{"compound": "Co3Au", "space_group": "Pm-3m", "method": "DFT (PBE)", "energy of mixing from Au and Co in the Fm-3m structure [meV/atom]": 151.9, "Poisson's ratio (Hill average)": 0.286, "longitudinal speed of sound in a polycrystal [km/s]": 5.034, "transverse speed of sound in a polycrystal [km/s]": 2.755, "elastic Debye temperature [K]": 391.6}